* single Cu adatom on Co(0001) with 0.25 ML Au substituted into the top layer: RPBE (remark: the added element's arrangement is assumed) shortest distance to an Co atom at the most stable adsorption site 2.45 angstrom, adsorption height at the most stable site, measured from the clean surface's topmost atom 1.42 angstrom, Bader charge in the ground-state adsorption site 0.10 e, magnitude of the Hirshfeld atomic spin population N↑ − N↓ of the adatom at the minimum-energy site 0.07 μ_B